Crystal  Space group  Method  ΔEf [eV/atom]
CuBaGe  P-6m2  r²SCAN  -0.41